crystal, symmetry, case, theory, remark, result
"(2,4-dimethylpentadienyl)(ethylcyclopentadienyl)ruthenium adsorbed on α-cristobalite SiO2(101) with 4.9 single silanols per nm²", -, "not dissociated, surface concentration 0.61E14 cm-2", HSE06-D3//r²SCAN+rVV10, the same calculation in r2SCAN+rVV10 missed its lab check, adsorption energy E_ads (negative = exothermic) -1.14 eV
amorphous Ga-Zn oxide (Ga:Zn = 1:2), -, "O atom (bonded to 1 Ga and 3 Zn; 2.85 Å from the defect) at an O vacancy holding one H (charge +1; as H on metal; the missing O was bonded to 2 Ga and 1 Zn; nearest metals Ga at 1.8 Å, Zn at 1.9 Å, Zn at 2.5 Å, Ga at 3.2 Å and Zn at 3.6 Å)", HSE06 on r²SCAN geometries, such values missed their lab check; a learned potential made the glass; includes a lasting rearrangement of the glass, ¹⁷O C_Q 1.73 MHz
"Y–Pt pair (neutral atoms, isolated)", -, "head-on impact, CM-frame energies, lowest electronic state obtained", scalar-relativistic CCSD(T), not checked against measurements, classical turning point at 300 eV 0.954 Å
methyl-terminated OSG (SiCOH) with Me/Si ≈ 0.33 (Si30C10O55H30 cell), -, "reaction Si-CH3 + H2 → Si-H + CH4 of one molecule with one Si-CH3 bond, one site picked for a low-lying TS, d(Si–C) = 1.83 Å, attacked Si bound to 3 O + 1 C, leaving C to 3 H + 1 Si, ∠Si–C–X = 107°, 112°, 113°", PBE0-D3(BJ) on r²SCAN+rVV10 geometries, the glass is a bond-switching model, "calculated supercell bandgap at the Γ point prior to insertion of the molecule 8.00 eV; calculated Γ–Γ gap of the periodic cell at the reactant-complex geometry 8.08 eV; calculated E_g (Γ point, TS) 6.65 eV; calculated Γ–Γ gap of the periodic cell in the product configuration 8.06 eV"
H–Si(110) (one Si–H bond per surface Si), -, "band of the symmetric C-H stretch of CH3 bonded to Si (3 modes per cell) at the reacting site after the step Si-H* + SiMe3(NMe2) → Si-SiMe3* + HNMe2, 1.3 nm² surface cell", r²SCAN+rVV10, "not checked against measurements; this method's intensities are noisy on Si and Ge, and weak ones by twofold or more; the product may have lower forms", "integrated IR absorption intensity per cell, polarised along the surface normal 11 km/mol"
clean Ru(0001), -, "reaction Ru(dmbd)(CO)3 → Ru(dmbd)(CO)2* + CO* (Ru(dmbd)(CO)3 = tricarbonyl(2,3-dimethylbutadiene)ruthenium) at a full inhibitor layer of aniline (bound by aniline → C6H6N* + ½ H2; 1.9 per nm²), less one molecule per cell,, 1.57 nm² surface unit cell, gas-phase pressure of 10 Pa", transition-state theory on optB88-vdW//r²SCAN+rVV10, not checked against measurements; an upper limit; with estimated vibrations, "log₁₀ of the net reaction rate per surface site (s⁻¹) at 150 °C, side reactions ignored 4.2; log₁₀ of the net reaction rate per surface site (s⁻¹) at 250 °C, side reactions ignored 4.1; log₁₀ of the net reaction rate per surface site (s⁻¹) at 350 °C, side reactions ignored 4.1"
ZrO2 in space group Pca2₁ (No. 29), -, "(101)-oriented film, ε = 0% (biaxial), monodomain, x1 along the long cell axis, x3 along P referenced to fluorite", r²SCAN, not checked against measurements, stiffness coefficient C11 357 GPa; stiffness coefficient C22 388 GPa; stiffness coefficient C33 381 GPa; stiffness coefficient C23 126 GPa; stiffness coefficient C13 103 GPa; stiffness coefficient C12 137 GPa
gaseous TiMeF3, -, name: trifluoro(methyl)titanium, binary-encounter-Bethe (BEB) theory on Hartree-Fock orbitals with an ωB97M-V threshold, not checked against measurements; Hartree-Fock's electronic state may differ from DFT's, total electron-impact ionization cross section Q_ion(100 eV) 8.19 Å²; total electron-impact ionization cross section Q_ion(200 eV) 7.35 Å²; total electron-impact ionization cross section Q_ion(500 eV) 4.78 Å²; total electron-impact ionization cross section Q_ion(1000 eV) 3.03 Å²
Ni at the coincidence boundary between Cu (111) and Ru (0001), -, "solute coverage 1 atom per 0.72 nm², 13:12 coincidence cell, 16.1° rotation, Ru strained -2.7% and -2.7%", GGA-PBEsol, "the same calculation in r2SCAN missed its lab check; an idealized interface, with no sites tried inside the Ru; the conductor would break within itself first", "Rice-Wang ΔW_sep per solute, solute retained on the cleaved Ru surface (< 0 embrittling) 0.89 eV"
"4H-SiC(0001), with one H on each top Si atom, after adsorbing 8.1 H per nm²", -, 0.98 nm² supercell, r²SCAN+rVV10, "a rebuilt layer, which a real surface needn't reach; on the hexagonally stacked one of this polytype's two terraces; this method missed its lab check on level shifts", "valence band edge of the top half of the slab, referenced to the vacuum level -6.04 eV; conduction band minimum of the slab's upper half relative to vacuum -2.91 eV"
gas-phase dissociation SiH3(SiMe3)⁺ → SiH3 + SiMe3⁺, -, -, ωB97M-V//ωB97X-D3(BJ), not checked against measurements, fragmentation energy at 0 K 0.88 eV
the gas-phase dissociative ionization e⁻ + SiH4 → SiH3 + H⁺ + 2 e⁻, -, -, B2GP-PLYP-D3(BJ)//ωB97X-D3(BJ), not checked against measurements, thermochemical threshold at 0 K 17.39 eV
amorphous-phase InGaZnO4, -, "Zn atom (neighbours O at 1.94, 1.96 and 2.07 Å; H at 1.62 Å; nearest metal Ga at 2.85 Å; 1.62 Å from the defect) at interstitial H (charge -1; as H on metal; nearest metals Zn at 1.6 Å, Ga at 1.8 Å, Ga at 2.7 Å, In at 3.1 Å and Ga at 3.3 Å)", r²SCAN ΔSCF, "not checked against measurements; a learned potential made the glass; usually not the lowest form at this charge; without the cell's charged background, about 0.2 eV higher per unit of positive charge", core-electron binding energy shift ΔCEBE of Zn 2p from the Zn mean in the defect-free film 0.19 eV
aqueous-phase oxidation of Si(GeH3)(OH)2-GeH3 (a cluster representing SiGe) at the Si-Ge bond by the HO2⁻ ion, -, "stepwise oxidation mechanism, 3 additional explicit waters, etchant concentration 1 mol/L", PBE0-D3(BJ)/SMD//B3LYP-D4, this method missed its lab check; ωB97M-V's barriers for Ge and SiGe are far above those from measured etch rates, "free energy of activation ΔG_act (25 °C, max. rise from reactants or any prior minimum) 44.4 kJ mol⁻¹; log10 of the reaction rate per bond in 1/s from the Eyring equation at 25 °C with 1 M etchant 5.0"
a single Cu adatom on Cu(100) with Zr in a quarter of its top layer, -, -, transition-state theory on PBEsol with r²SCAN+rVV10's prefactor, "not checked against measurements; the adatom is metastable, as it's lower once it enters or rearranges the surface; the adatom is partly embedded, or the surface buckles under it; the added element's arrangement is assumed", adatom hop rate per path along the easy diffusion direction at 25 °C 210 s⁻¹; adatom hop rate per path along the easy diffusion direction at 100 °C 27000 s⁻¹; adatom hop rate per path along the easy diffusion direction at 250 °C 7e+06 s⁻¹; adatom hop rate per path along the easy diffusion direction at 400 °C 1.5e+08 s⁻¹
RhTe, P63/mmc, -, TASK, not checked against measurements, areal ballistic conductance for transport normal to the (0001) plane 0.900 ×10¹⁵ S/m²; areal ballistic conductance for transport normal to the (10-10) plane 0.652 ×10¹⁵ S/m²; areal ballistic conductance for transport normal to the (11-20) plane 0.667 ×10¹⁵ S/m²; areal ballistic conductance for transport normal to the (10-11) plane 0.705 ×10¹⁵ S/m²; direction-averaged specific Sharvin conductance 0.723 ×10¹⁵ S/m²
product complex of the gas-phase protolysis Pt(MeCp)(CH3)3 + HI → Pt(CH3)3I + MeCpH, -, singlet; MeCpH: 1-methylcyclopentadiene, ωB97X-D3(BJ), -, r_H–C (bond formed during the reaction) 1.10 Å; bond order (Mayer) of the H–C bond formed on going from reactants to products 0.92
monoclinic hafnia, -, "O monovacancy (V_O), charge -1, spin 1/2, on the O site with 4 Hf at a mean 2.20 Å, about C1 symmetry, nucleus: Hf with 6 O at 2.05 to 2.25 Å, 3.39 Å from the atom with the most spin", HSE, -, spin density integrated over the atom's Voronoi cell 0.077 electrons; s-projected spin magnetization within the atom's PAW sphere 0.002 electrons; N_p↑ − N_p↓ in the atom's PAW sphere 0.003 electrons; atomic d spin population ρ_d (PAW sphere) 0.041 electrons
the gas-phase reaction MoO2I2 → MoOI2 + O, -, -, r²SCAN-D4//PBE0-D3(BJ), not checked against measurements, Δ_rH(298 K) 618.9 kJ mol⁻¹
amorphous Al2O3 with 7.2 F per nm², -, "Cl atom (bonded to Ta; Cl-Ta 2.26 Å; one of 2 alike) of intact adsorbed TaCl5, coverage 0.90 per nm²", PBEsol ΔSCF on r²SCAN+rVV10 geometries, "its lab check passed, but had no case like this; one small patch, and a learned potential made the glass; the surface is metastable, as it has a lower form; a bond of the surface opens", "Cl 2p3/2 core ionization energy (relative to the vacuum level of the surface with no adsorbate, calibrated using one experimental peak) 205.57 eV"
AlHF2* → AlHF* + F* on Al/Ir-terminated IrAl(110), -, -, rev-vdW-DF2, this method missed its lab check; the saddle has no imaginary mode on a rigid slab, saddle-point energy with respect to the gaseous reactant -1.91 eV
gas-phase electron-impact dissociative ionization FeF3 + e⁻ → F⁺ + FeF2 + 2e⁻, -, -, ωB97M-V//ωB97X-D3(BJ), not checked against measurements, thermochemical threshold at 0 K 20.80 eV
rhenium atom replacing hafnium in a free-standing 1T-HfS2 monolayer, -, -, HSE, a hybrid suits the metal reservoir poorly; not checked against measurements, formation energy when neutral (from hcp Re and hcp Hf) 4.63 eV
interstitial H near the interface of amorphous HfO2 on amorphous InGa3Zn2O8, -, "0.9 Å into the amorphous InGa3Zn2O8 from interface 2, bonded to 1 O at charge +1, bonded to 1 Hf + 2 Zn at charge -1", r²SCAN, one site in one model; one charge is only metastable; the glass itself may hold the carrier; the same calculation in HSE06 missed its lab check, "E(+1/-1) − E_V, with E_V of amorphous InGa3Zn2O8 2.59 eV"
β-silicon nitride, -, "Mg-on-Si substitution paired with an O-on-N substitution (Mg_Si–O_N), q = +1, S = 1, 3-coordinate N site, mean N–Si distance 1.74 Å, near-C1 symmetry", HSE, -, combined contribution of all magnesium atoms to the net spin magnetisation 0.00 electrons; combined contribution of all nitrogen atoms to the net spin magnetisation 2.01 electrons; combined contribution of all oxygen atoms to the net spin magnetisation 0.00 electrons; combined contribution of all silicon atoms to the net spin magnetisation -0.01 electrons
half-Heusler MgNiSb, F-43m, "(110) top surface, current in that plane and perpendicular to [1-10], single crystal with fully diffuse surfaces", r²SCAN + a Boltzmann size-effect model, not checked against measurements; its bulk resistivity comes from a calculation that missed its lab check, square-wire resistivity at 295 K and 5 nm linewidth 26.6 μΩ·cm; square-wire resistivity at 295 K and 10 nm linewidth 18.1 μΩ·cm; square-wire resistivity at 295 K and 20 nm linewidth 13.4 μΩ·cm
"TiN(111), with a full layer of O in the places of the next N, and H on one O in three", -, "reaction O-H* + Ta(NMe2)5 → O-Ta(NMe2)4* + HNMe2 (Ta(NMe2)5 = pentakis(dimethylamido)tantalum), 0.93 nm² cell, gas at 10 Pa", transition-state theory on r²SCAN+rVV10, "this method missed its lab check on sticking probabilities; crowded by its periodic images; from a constrained structure, not a true saddle; with estimated vibrations", "log₁₀ of the net reaction rate per surface site (s⁻¹) at 150 °C, side reactions ignored -11.0; log₁₀ of the net reaction rate per surface site (s⁻¹) at 250 °C, side reactions ignored -10.0; log₁₀ of the net reaction rate per surface site (s⁻¹) at 350 °C, side reactions ignored -9.3; log₁₀ of the net reaction rate per surface site (s⁻¹) at 450 °C, side reactions ignored -8.8"
amorphous In-Zn oxide (In:Zn = 1:1), -, "Zn atom (bonded to 4 O; 3.26 Å from the defect) at an O vacancy (charge +2; the missing O was bonded to 2 In and 1 Zn; nearest metals In at 2.0 Å, In at 2.1 Å, Zn at 2.8 Å, Zn at 3.3 Å and Zn at 3.5 Å)", r²SCAN, "such values missed their lab check; a learned potential made the glass; the sign means little, as η is near 1", ⁶⁷Zn quadrupole coupling constant (C_Q) 17.6 MHz; electric-field-gradient (EFG) asymmetry η 0.98
second transition state in the aqueous cleavage of the In-O bond of In(OH)2(H2O)-OIn(OH)2(H2O) (a cluster model of In2O3) by oxalic acid, -, "3 further explicit waters, etchant at 1 mol/L, a path on which the metal first binds the new group; at this point: In-O forms", B3LYP-D4/C-PCM, -, In(central)–O(leaving) bond length 2.177 Å; modulus of the imaginary frequency ω_i 37 cm-1; length of the forming In–O bond 3.238 Å; angle of the bond being formed to the leaving-group bond 77 degrees
gaseous Ti(SH)2⁻, -, "doublet, anion of: bis(sulfanyl)titanium", ωB97X-D3(BJ), a ground state's spin is unsure, zero-point vibrational energy 0.429 eV; lowest harmonic frequency 84 cm-1; highest harmonic frequency ω_max 2424 cm-1
"OH-covered Cu2O(100) (5.6 bridging OH per nm²), a model for native Cu oxide", -, "reaction Ta(NMe2)5 → Ta(NMe2)4* + NMe2* (with further changes of bonds; Ta(NMe2)5 = pentakis(dimethylamido)tantalum), 1.43 nm² surface unit cell, gas-phase pressure of 10 Pa", transition-state theory on rev-vdW-DF2//r²SCAN+rVV10, "this method missed its lab check on sticking probabilities; other bonds change too; the product can fall back, so it assumes a further step that takes 1 s; the saddle may be that of another motion; with estimated vibrations", "log₁₀ of the net reaction rate per surface site (s⁻¹) at 150 °C, side reactions ignored -1.5; log₁₀ of the net reaction rate per surface site (s⁻¹) at 250 °C, side reactions ignored -2.1; log₁₀ of the net reaction rate per surface site (s⁻¹) at 350 °C, side reactions ignored -3.8; log₁₀ of the net reaction rate per surface site (s⁻¹) at 450 °C, side reactions ignored -5.6"
"P21/c HfO2 with 6.25% of the cations replaced by Lu, charge-balanced by O vacancies at 1.56% site concentration", -, "zero pressure, one Hf30Lu2O63 SQS", r²SCAN, not checked against measurements, "min(a_pc, b_pc, c_pc) 5.130 Å; pseudocubic lattice parameter b_pc, with a_pc ≤ b_pc ≤ c_pc 5.192 Å; max(a_pc, b_pc, c_pc) 5.303 Å"